Cd4SiGeSe8 (Amm2) by MACE-MPA-0+D3(BJ) (machine-learned potential) => elastic Debye temperature θ$_{D}$ 166.5 K
Ca$_{4}$PdN$_{2}$ (Cmcm, orthorhombic), point defect La$_{Ca}$ (4-fold site), 1/16 substitution by SevenNet-l3i5 (machine-learned potential) => substitutional energy -1.31 eV
Rh2CoAl4 (P4/mmm) by r2SCAN+rVV10 => mean density of states in a window of roughly ±0.4 eV centred on E$_{F}$ 0.430 states/eV per atom
HfTiIr$_{2}$Co$_{2}$Zn$_{2}$ (P$\bar{4}$m2, tetragonal), neutral point defect V$_{Co}$, relative to the pure elements, supercell of 32 atoms by N12 (remark: doubtful: it includes the strain energy of another functional's geometry) => defect formation enthalpy ΔH$_{f}$ 1.75 eV
AgSnF$_{6}$ (P$\bar{1}$, triclinic), neutral point defect V$_{Sn}$, relative to the pure elements, supercell of 32 atoms by HSE06 (remark: doubtful: it includes the strain energy of another functional's geometry) => defect formation enthalpy ΔH$_{f}$ 10.67 eV
In2Ga3Al3N8 (R3m) by AM05 (remark: doubtful: it includes the strain energy of another functional's geometry) => formation enthalpy -0.51 eV atom⁻¹
Ge$_{2}$Sb$_{2}$Se$_{5}$ (Cm, monoclinic) by r2SCAN => V/N 26.7 A^3/atom
Li$_{2}$TeI$_{6}$ (R$\bar{3}$, rhombohedral), ultrathin sheet, 2 monolayers by HSE06+D3 => mean NN distance 2.939 Å, z$_{max}$ − z$_{min}$ of the atomic positions 10.34 Å, average spacing between neighboring layers 6.957 Å
Hf$_{5}$Ru$_{4}$In (P4/mmm, tetragonal), (110) facet, d$_{slab}$ = 6.7 Å by r2SCAN => electron work function 4.35 eV
Cd$_{5}$STe$_{4}$ (Cm, monoclinic) by HSE06 => computed max. energy gap near E$_{F}$ 1.399 eV, computed energy of the lowest unoccupied state relative to the highest occupied state 1.399 eV
CuNi5In2 (Amm2) by PBEsol => mean density of states in a window of roughly ±0.4 eV centred on E$_{F}$ 0.980 states/eV per atom, alloy formation enthalpy from the P63/mmc parent compounds Cu$_{3}$In and Ni$_{3}$In -16.76 meV/atom
Fe$_{2}$Ge (I4/mmm, tetragonal), (001) facet, d$_{slab}$ = 11.6 Å by r2SCAN => mean density of states in a window of roughly ±0.2 eV centred on E$_{F}$ 0.706 states/eV per atom, spin polarisation near the Fermi level -46.18 %, largest atomic spin magnetic moment 2.755 Bohr magnetons